First-principles data

LaInO3 (100) deposited on CuInSe2 (110) by r²SCAN+rVV10 -> work of separation W_sep 1.04 J m-2, closest atomic contact across the interface 2.05 angstrom, interface dipole potential step ΔV -0.968 eV
B (11-20) covered by trigonal GeO2 (10-11) by r²SCAN+rVV10 with HSE06 band edges -> valence band offset ΔE_v (positive if lower in B) -5.16 eV, conduction band offset ΔE_c (positive if lower in B) -1.78 eV
Ag (111) deposited on Li2O (111) by r²SCAN+rVV10 -> closest atomic contact across the interface 2.67 angstrom, interface dipole potential step ΔV 1.62 eV
Pt3Ge2 (100) deposited on BaNiF6 (10-10) by r²SCAN+rVV10 (remark: this method failed a lab check: work of separation) -> work of separation W_sep 1.04 J m-2